First-principles data

VMoWS6 (Cm)
functional: r2SCAN+D3(BJ)
density of electronic states g(E) within roughly 0.2 eV on either side of the Fermi level: 0.344 states/eV per atom

Rb4F2BrCl (P4/m)
functional: PBE
formation energy from the elements: -2.19 eV/atom

Mo2STe3 (P3m1), neutral sulfur monovacancy (V_S), 24-site supercell
functional: PBEsol0
remark: doubtful
cell spin magnetic moment: 0.500 Bohr magnetons
largest single-site spin moment (m_max): 0.243 Bohr magnetons

MoTaS4 (Pm)
functional: PBE
remark: doubtful
density of electronic states g(E) within roughly 0.4 eV on either side of the Fermi level: 0.411 states/eV per atom